Calculated properties

Task: estimate the transition-state theory on ωB97M-V//r2SCAN+rVV10 result for the reaction O-[C3H9Si]* + MoO2Cl2 → O-MoO2Cl* + [C3H9Si]Cl at a full inhibitor layer of (diethylamino)trimethylsilane (bound by SiMe3(NEt2) + H* → SiC3H9* + C4H11N; 2.8 per nm²), less one molecule per cell, on amorphous SiO2 with 4.1×10¹⁴ OH/cm² (surface cell area 1.45 nm², p = 10 Pa) (remark: not checked against measurements; one patch of a glass that a learned potential made; the slab has a lower form; with estimated vibrations).
Answer: base-10 logarithm of the per-site net rate in s⁻¹ at 250 °C, assuming no competing reactions -8.4, base-10 logarithm of the per-site net rate in s⁻¹ at 400 °C, assuming no competing reactions -6.6 and base-10 logarithm of the per-site net rate in s⁻¹ at 550 °C, assuming no competing reactions -5.4